At the r2SCAN+rVV10 level, C6H8Cl2N4S2 (space group P21/c) shows a mean electron mass of 3.90 m_e.